BiLi (P6_3/mmc, no. 194) by r2SCAN meta-GGA → ΔEf -0.21 eV atom⁻¹
C2Cl4 (P21/c), at 2 GPa by B1WC → theoretical smallest direct gap 4.685 eV